Simulation summary

Task: estimate the DFT-PBEsol result for Sn2Ge6S4Te3Se (Cm).
Answer: ΔHf -0.24 eV per atom

Task: estimate the DFT (LDA) result for IrP₂ (No. 14).
Answer: ΔHf -0.80 eV per atom

Q: What does DFT (LDA) give for SnCoY (No. 62) (remark: doubtful: it includes the strain energy of another functional's geometry)?
A: The ΔHf is -0.49 eV per atom.

Q: What does vdW-DF-cx give for Zr₅Hf₃C₂N₂ (No. 5) (remark: doubtful: it includes the strain energy of another functional's geometry)?
A: The ΔHf is -1.10 eV per atom.